bare Ru(0001), recoil ejection of Ru from the surface, kick along the outward normal to the Ru atom, which has 9 Ru-Ru bonds to the surface and is outermost, 0.76 nm² cell at 0 K, one trajectory after a recoil of 8.643 eV; r2SCAN molecular dynamics; rise of the Ru (at 14.32 fs): 0.57 Å; rise of the Ru (at 26.45 fs): 1.01 Å; rise of the Ru (at 42.33 fs): 1.55 Å; rise of the Ru (at 60.51 fs): 2.08 Å; rise of the Ru (at 78.39 fs): 2.52 Å; rise of the Ru (at 104.54 fs): 3.05 Å